{"compound": "GaAs0.0625P0.9375/Al0.375Ga0.625P heterojunction on GaP(001)", "method": "HSE06+SOC", "conduction band offset (Al0.375Ga0.625P relative to GaAs0.0625P0.9375) [eV]": -0.216, "valence band offset (GaAs0.0625P0.9375 relative to Al0.375Ga0.625P) [eV]": 0.277, "calculated energy gap of GaAs0.0625P0.9375 [eV]": 2.15, "calculated energy gap of Al0.375Ga0.625P [eV]": 2.21}
{"compound": "lead titanate/Ba0.5Sr0.5TiO3 heterojunction on NdScO3(001)", "method": "a dielectric-dependent hybrid+SOC", "remark": "this method failed a lab check: barrier for electrons", "conduction band offset (Ba0.5Sr0.5TiO3 relative to PbTiO3) [eV]": 0.0582}
{"compound": "Al0.5625Ga0.4375N/aluminum nitride heterojunction on AlN(0001)", "method": "HSE06+SOC", "conduction band offset (AlN relative to Al0.5625Ga0.4375N) [eV]": 0.736, "calculated energy gap of Al0.5625Ga0.4375N [eV]": 4.54, "calculated energy gap of AlN [eV]": 5.64}
{"compound": "β-In0.25Ga1.75O3/β-Al0.75In0.25GaO3 heterojunction on β-In0.25Ga1.75O3(001)", "method": "a dielectric-dependent hybrid+SOC", "conduction band offset (β-Al0.75In0.25GaO3 relative to β-In0.25Ga1.75O3) [eV]": 0.539, "calculated energy gap of β-In0.25Ga1.75O3 [eV]": 4.74, "calculated energy gap of β-Al0.75In0.25GaO3 [eV]": 5.30}
{"compound": "β-In0.25Ga1.75O3/β-Al0.75In0.25GaO3 heterojunction on β-Ga2O3(001)", "method": "a dielectric-dependent hybrid+SOC", "conduction band offset (β-Al0.75In0.25GaO3 relative to β-In0.25Ga1.75O3) [eV]": 0.598, "calculated energy gap of β-In0.25Ga1.75O3 [eV]": 4.86, "calculated energy gap of β-Al0.75In0.25GaO3 [eV]": 5.50}
{"compound": "Al0.5Ga0.5As/In0.1875Al0.0625Ga0.75As0.375P0.625 heterojunction on GaAs(001)", "method": "HSE06+SOC", "conduction band offset (In0.1875Al0.0625Ga0.75As0.375P0.625 relative to Al0.5Ga0.5As) [eV]": -0.152, "valence band offset (Al0.5Ga0.5As relative to In0.1875Al0.0625Ga0.75As0.375P0.625) [eV]": -0.0211, "calculated energy gap of Al0.5Ga0.5As [eV]": 1.96, "calculated energy gap of In0.1875Al0.0625Ga0.75As0.375P0.625 [eV]": 1.78}
{"compound": "AlAs0.375P0.625/Al0.6875Ga0.3125As heterojunction on GaAs0.875P0.125(110)", "method": "HSE06+SOC", "conduction band offset (Al0.6875Ga0.3125As relative to AlAs0.375P0.625) [eV]": 0.329, "valence band offset (AlAs0.375P0.625 relative to Al0.6875Ga0.3125As) [eV]": -0.449, "calculated energy gap of AlAs0.375P0.625 [eV]": 2.01, "calculated energy gap of Al0.6875Ga0.3125As [eV]": 1.89}
{"compound": "In0.75Al0.25Sb/InP0.0625Sb0.9375 heterojunction on In0.875Al0.125Sb(001)", "method": "HSE06+SOC", "remark": "a layer has next to no gap", "conduction band offset (InP0.0625Sb0.9375 relative to In0.75Al0.25Sb) [eV]": -0.357, "valence band offset (In0.75Al0.25Sb relative to InP0.0625Sb0.9375) [eV]": -0.0578, "calculated energy gap of In0.75Al0.25Sb [eV]": 0.459, "calculated energy gap of InP0.0625Sb0.9375 [eV]": 0.0440}
{"compound": "In0.3125Al0.6875As0.6875Sb0.3125/InP0.8125Sb0.1875 heterojunction on InAs(110)", "method": "HSE06+SOC", "conduction band offset (InP0.8125Sb0.1875 relative to In0.3125Al0.6875As0.6875Sb0.3125) [eV]": -0.543, "valence band offset (In0.3125Al0.6875As0.6875Sb0.3125 relative to InP0.8125Sb0.1875) [eV]": 0.0953, "calculated energy gap of In0.3125Al0.6875As0.6875Sb0.3125 [eV]": 1.07, "calculated energy gap of InP0.8125Sb0.1875 [eV]": 0.623}
{"compound": "β-In0.25Ga1.75O3/β-Al0.25In0.25Ga1.5O3 heterojunction on β-Al0.25In0.25Ga1.5O3(010)", "method": "a dielectric-dependent hybrid+SOC", "conduction band offset (β-Al0.25In0.25Ga1.5O3 relative to β-In0.25Ga1.75O3) [eV]": 0.203, "calculated energy gap of β-In0.25Ga1.75O3 [eV]": 4.79, "calculated energy gap of β-Al0.25In0.25Ga1.5O3 [eV]": 4.94}
{"compound": "Zn0.1875Cd0.8125Se/Cd0.5Mg0.5Se0.625Te0.375 heterojunction on GaSb(001)", "method": "HSE06+SOC", "conduction band offset (Cd0.5Mg0.5Se0.625Te0.375 relative to Zn0.1875Cd0.8125Se) [eV]": 0.640, "valence band offset (Zn0.1875Cd0.8125Se relative to Cd0.5Mg0.5Se0.625Te0.375) [eV]": -0.128, "calculated energy gap of Zn0.1875Cd0.8125Se [eV]": 1.44, "calculated energy gap of Cd0.5Mg0.5Se0.625Te0.375 [eV]": 1.95}
{"compound": "In0.5625Al0.125Ga0.3125P/GaP0.5625Sb0.4375 heterojunction on Al0.0625Ga0.9375As(001)", "method": "HSE06+SOC", "conduction band offset (GaP0.5625Sb0.4375 relative to In0.5625Al0.125Ga0.3125P) [eV]": 0.161, "valence band offset (In0.5625Al0.125Ga0.3125P relative to GaP0.5625Sb0.4375) [eV]": -0.815, "calculated energy gap of In0.5625Al0.125Ga0.3125P [eV]": 2.00, "calculated energy gap of GaP0.5625Sb0.4375 [eV]": 1.35}
{"compound": "β-Al0.75Ga1.25O3/β-Al0.5Ga1.5O3 on β-Al0.75Ga1.25O3(010)", "method": "a dielectric-dependent hybrid+SOC", "conduction band offset (β-Al0.5Ga1.5O3 relative to β-Al0.75Ga1.25O3) [eV]": -0.298, "calculated energy gap of β-Al0.75Ga1.25O3 [eV]": 5.97, "calculated energy gap of β-Al0.5Ga1.5O3 [eV]": 5.62}
{"compound": "Al0.25Ga0.75As/In0.4375Al0.125Ga0.4375P heterojunction on GaAs(001)", "method": "HSE06+SOC", "conduction band offset (In0.4375Al0.125Ga0.4375P relative to Al0.25Ga0.75As) [eV]": 0.110, "valence band offset (Al0.25Ga0.75As relative to In0.4375Al0.125Ga0.4375P) [eV]": 0.396, "calculated energy gap of Al0.25Ga0.75As [eV]": 1.62, "calculated energy gap of In0.4375Al0.125Ga0.4375P [eV]": 2.13}
{"compound": "YScO3/CaHfO3 on KTaO3(001)", "method": "a dielectric-dependent hybrid+SOC", "remark": "this method failed a lab check: barrier for electrons", "conduction band offset (CaHfO3 relative to YScO3) [eV]": -0.386}
{"compound": "PbTiO3/CaHfO3 on AgNbO3(001)", "method": "a dielectric-dependent hybrid+SOC", "remark": "this method failed a lab check: barrier for electrons", "conduction band offset (CaHfO3 relative to PbTiO3) [eV]": 2.87}
{"compound": "In0.5Ga0.5Sb/indium antimonide heterojunction on In0.8125Al0.1875Sb(001)", "method": "HSE06+SOC", "remark": "a layer has next to no gap", "conduction band offset (InSb relative to In0.5Ga0.5Sb) [eV]": 0.0664, "valence band offset (In0.5Ga0.5Sb relative to InSb) [eV]": 0.0478, "calculated energy gap of In0.5Ga0.5Sb [eV]": -0.0167, "calculated energy gap of InSb [eV]": 0.0975}
{"compound": "In0.9375Al0.0625As0.9375Sb0.0625/In0.6875Ga0.3125As0.75Sb0.25 heterojunction on GaSb(001)", "method": "HSE06+SOC", "conduction band offset (In0.6875Ga0.3125As0.75Sb0.25 relative to In0.9375Al0.0625As0.9375Sb0.0625) [eV]": 0.00427, "valence band offset (In0.9375Al0.0625As0.9375Sb0.0625 relative to In0.6875Ga0.3125As0.75Sb0.25) [eV]": -0.204, "calculated energy gap of In0.9375Al0.0625As0.9375Sb0.0625 [eV]": 0.298, "calculated energy gap of In0.6875Ga0.3125As0.75Sb0.25 [eV]": 0.0984}
{"compound": "gallium phosphide/Al0.4375Ga0.5625P heterojunction on Al0.5Ga0.5P(001)", "method": "HSE06+SOC", "conduction band offset (Al0.4375Ga0.5625P relative to GaP) [eV]": -0.225, "valence band offset (GaP relative to Al0.4375Ga0.5625P) [eV]": 0.273, "calculated energy gap of GaP [eV]": 2.18, "calculated energy gap of Al0.4375Ga0.5625P [eV]": 2.23}
{"compound": "silicon/Si0.09375Ge0.90625 heterojunction on Si(001)", "method": "HSE06+SOC", "conduction band offset (Si0.09375Ge0.90625 relative to Si) [eV]": 0.343, "valence band offset (Si relative to Si0.09375Ge0.90625) [eV]": -0.953, "calculated energy gap of Si [eV]": 1.12, "calculated energy gap of Si0.09375Ge0.90625 [eV]": 0.513}
{"compound": "Al0.9375Ga0.0625As/In0.1875Ga0.8125As heterojunction on GaAs(110)", "method": "HSE06+SOC", "conduction band offset (In0.1875Ga0.8125As relative to Al0.9375Ga0.0625As) [eV]": -0.275, "valence band offset (Al0.9375Ga0.0625As relative to In0.1875Ga0.8125As) [eV]": -0.633, "calculated energy gap of Al0.9375Ga0.0625As [eV]": 1.96, "calculated energy gap of In0.1875Ga0.8125As [eV]": 1.06}
{"compound": "aluminum phosphide/AlAs0.375P0.625 heterojunction on AlP(001)", "method": "HSE06+SOC", "conduction band offset (AlAs0.375P0.625 relative to AlP) [eV]": 0.0307, "valence band offset (AlP relative to AlAs0.375P0.625) [eV]": -0.328, "calculated energy gap of AlP [eV]": 2.25, "calculated energy gap of AlAs0.375P0.625 [eV]": 1.95}
{"compound": "germanium/AlAs0.1875P0.5625Sb0.25 heterojunction on GaAs(110)", "method": "HSE06+SOC", "remark": "this method failed a lab check: barrier for electrons", "conduction band offset (AlAs0.1875P0.5625Sb0.25 relative to Ge) [eV]": -0.180}
{"compound": "AlAs0.75Sb0.25/aluminum arsenide heterojunction on AlAs(001)", "method": "HSE06+SOC", "conduction band offset (AlAs relative to AlAs0.75Sb0.25) [eV]": 0.0580, "valence band offset (AlAs0.75Sb0.25 relative to AlAs) [eV]": 0.504, "calculated energy gap of AlAs0.75Sb0.25 [eV]": 1.43, "calculated energy gap of AlAs [eV]": 1.99}
{"compound": "ZnO/Cd0.25Zn0.75O on In0.25Ga0.75N(0001)", "method": "HSE06+SOC", "conduction band offset (Cd0.25Zn0.75O relative to ZnO) [eV]": -0.500, "calculated energy gap of ZnO [eV]": 2.48, "calculated energy gap of Cd0.25Zn0.75O [eV]": 1.88}
{"compound": "gallium arsenide/In0.125Ga0.875As0.25P0.75 heterojunction on GaAs(001)", "method": "HSE06+SOC", "conduction band offset (In0.125Ga0.875As0.25P0.75 relative to GaAs) [eV]": 0.258, "valence band offset (GaAs relative to In0.125Ga0.875As0.25P0.75) [eV]": 0.236, "calculated energy gap of GaAs [eV]": 1.30, "calculated energy gap of In0.125Ga0.875As0.25P0.75 [eV]": 1.80}
{"compound": "Si0.34375Ge0.65625/Ge on Si(110)", "method": "HSE06+SOC", "conduction band offset (Ge relative to Si0.34375Ge0.65625) [eV]": 0.0133, "valence band offset (Si0.34375Ge0.65625 relative to Ge) [eV]": -0.381, "calculated energy gap of Si0.34375Ge0.65625 [eV]": 0.541, "calculated energy gap of Ge [eV]": 0.173}
{"compound": "In0.125Ga0.875As/In0.3125Ga0.6875P heterojunction on GaAs(001)", "method": "HSE06+SOC", "conduction band offset (In0.3125Ga0.6875P relative to In0.125Ga0.875As) [eV]": 0.412, "valence band offset (In0.125Ga0.875As relative to In0.3125Ga0.6875P) [eV]": 0.459, "calculated energy gap of In0.125Ga0.875As [eV]": 1.09, "calculated energy gap of In0.3125Ga0.6875P [eV]": 1.96}
{"compound": "GaAs0.5P0.5/In0.4375Al0.1875Ga0.375As heterojunction on GaAs(001)", "method": "HSE06+SOC", "conduction band offset (In0.4375Al0.1875Ga0.375As relative to GaAs0.5P0.5) [eV]": -0.460, "valence band offset (GaAs0.5P0.5 relative to In0.4375Al0.1875Ga0.375As) [eV]": -0.201, "calculated energy gap of GaAs0.5P0.5 [eV]": 1.73, "calculated energy gap of In0.4375Al0.1875Ga0.375As [eV]": 1.07}
{"compound": "GaAs/Al0.8125Ga0.1875As0.875Sb0.125 on GaAs(001)", "method": "HSE06+SOC", "conduction band offset (Al0.8125Ga0.1875As0.875Sb0.125 relative to GaAs) [eV]": 0.115, "valence band offset (GaAs relative to Al0.8125Ga0.1875As0.875Sb0.125) [eV]": 0.204, "calculated energy gap of GaAs [eV]": 1.30, "calculated energy gap of Al0.8125Ga0.1875As0.875Sb0.125 [eV]": 1.62}
{"compound": "silicon/Si0.625Ge0.375 heterojunction on Ge(001)", "method": "HSE06+SOC", "conduction band offset (Si0.625Ge0.375 relative to Si) [eV]": 0.314, "valence band offset (Si relative to Si0.625Ge0.375) [eV]": -0.180, "calculated energy gap of Si [eV]": 0.469, "calculated energy gap of Si0.625Ge0.375 [eV]": 0.602}
{"compound": "In0.5625Al0.4375As/indium phosphide heterojunction on In0.5625Al0.4375As(001)", "method": "HSE06+SOC", "conduction band offset (InP relative to In0.5625Al0.4375As) [eV]": -0.139, "valence band offset (In0.5625Al0.4375As relative to InP) [eV]": 0.207, "calculated energy gap of In0.5625Al0.4375As [eV]": 1.29, "calculated energy gap of InP [eV]": 1.35}